Fr2SnCl4 (I4/mmm)
functional: DFT (PBEsol)
remark: without LO-TO splitting
maximum zone-center phonon frequency (no LO-TO splitting): 190 cm⁻¹

CuZn₂Al (Pmm2)
functional: HSE06 hybrid DFT
lowest Γ-point phonon frequency excluding acoustic modes (imaginary reported as negative): 94.35 cm⁻¹